First-principles data

Calculations on a neutral Pd vacancy (next to 12 Pd) in RhPd7 (space group Fm-3m) (32-atom cell) with r2SCAN yield a mean outward NN displacement Δr around the defect of -0.045 Å and a max. displacement of host atoms of 0.045 Å.

With LDA, we obtain for gold substituting for zinc (site 3 of 3) in YZn<sub>12</sub> (space group C2/m) (1 in every 24 substituted) a D(E) averaged from about 0.4 eV below to about 0.4 eV above E<sub>F</sub> of 0.242 states/eV per atom.